formula & symmetry & case & functional & result \\
\hline
Ba2Ge5Si3O18 & P-6 & holes & HSE06 with spin–orbit coupling & thermoelectric power at 900 K and a carrier density of 1e+18 cm⁻³ 786 μV/K; thermoelectric power at 900 K and a carrier density of 1e+19 cm⁻³ 588 μV/K; thermoelectric power at 900 K and a carrier density of 1e+20 cm⁻³ 390 μV/K; thermoelectric power at 900 K and a carrier density of 1e+21 cm⁻³ 191 μV/K \\
trigonal Ge1 Na2 O6 Te1 & P-31c & electron carriers & r2SCAN with spin–orbit coupling & thermoelectric power at 900 K and a carrier density of 1e+18 cm⁻³ -546 μV/K; thermoelectric power at 900 K and a carrier density of 1e+19 cm⁻³ -350 μV/K; thermoelectric power at 900 K and a carrier density of 1e+20 cm⁻³ -167 μV/K \\
trigonal Cu1 La1 Mg1 P2 & P3m1 & holes & HSE06 with spin–orbit coupling & thermoelectric power at 900 K and a carrier density of 1e+18 cm⁻³ 575 μV/K; thermoelectric power at 900 K and a carrier density of 1e+19 cm⁻³ 448 μV/K; thermoelectric power at 900 K and a carrier density of 1e+20 cm⁻³ 260 μV/K; thermoelectric power at 900 K and a carrier density of 1e+21 cm⁻³ 117 μV/K \\
monoclinic Ca5 Sn1 Te6 & C2/m & electron carriers & HSE06 with spin–orbit coupling & thermoelectric power at 900 K and a carrier density of 1e+18 cm⁻³ -624 μV/K; thermoelectric power at 900 K and a carrier density of 1e+19 cm⁻³ -427 μV/K; thermoelectric power at 900 K and a carrier density of 1e+20 cm⁻³ -234 μV/K; thermoelectric power at 900 K and a carrier density of 1e+21 cm⁻³ -75 μV/K \\